First-principles data

crystal  symmetry  system  method  remark  result
MgO (magnesia)  -  Bi_{Mg} defect, q = +1, defect density 1×10²⁰ cm⁻³, without phonon-carrier scattering  PBEsol (partly with r²SCAN force constants) + T-matrix and Boltzmann transport  the same calculation in r2SCAN missed its lab check on dopants that give free carriers  lattice thermal conductivity at 300 K with defect scattering from the mass difference only 41.6 W m-1 K-1
cubic C (carbon)  Fd-3m  Nb_{C} defect, net charge: -1, unpaired electrons: 2, free-carrier scattering omitted  r²SCAN + T-matrix and Boltzmann transport  this method missed its lab check on dopants that give free carriers; leaves out scattering by the defect's spin or reorientation; rough, as it's largely extrapolated to long waves  lattice part of the thermal conductivity at 300 K with 1 × 10²¹ defects per cm³ 113 W m-1 K-1